Simulation summary

Compound	Symmetry	Theory	low-frequency dielectric constant
NbTl2CsTe4	I-42m	r2SCAN	15.0